Within r²SCAN+rVV10 with HSE06 band edges, Mo0.75W0.25S2 on MoTe2 (remark: this method failed a lab check: barrier for holes) is found to have a valence band offset of MoTe$_2$ with respect to Mo$_{0.75}$W$_{0.25}$S$_2$ of 1.01 eV.
a CH/MoSi$_2$N$_4$ van der Waals heterostructure was studied in r²SCAN+rVV10 with HSE06 band edges (remark: this method failed a lab check: barrier for holes), where its valence band offset of MoSi$_2$N$_4$ with respect to CH equals -0.633 eV.
a magnesium bromide/palladium diselenide van der Waals heterostructure was studied in r²SCAN+rVV10 with HSE06 band edges (remark: this method failed a lab check: barrier for holes), where its valence band offset of PdSe$_2$ with respect to MgBr$_2$ equals 2.11 eV.
a Bi$_2$Te$_2$S/SiH van der Waals heterostructure was studied in r²SCAN+rVV10 with HSE06 band edges (remark: this method failed a lab check: barrier for holes), where its valence band offset of SiH with respect to Bi$_2$Te$_2$S equals 0.100 eV.